Computed values

hybrid DFT (HSE06) gives calcium on the germanium site (CaGe) in Ca5Ge3O11 in P-1, #2 (2i site at (0.45, 0.43, 0.27)) a trap level Et − Ev (+2/+3) of 0.30 eV, a trap depth Ec − Et (+2/+3) of 4.89 eV, a trap level Et − Ev (0/+2) of 1.61 eV, a trap depth Ec − Et (0/+2) of 3.58 eV, an acceptor ionization energy (-1/0) of 2.18 eV and a trap depth Ec − Et (-1/0) of 3.01 eV.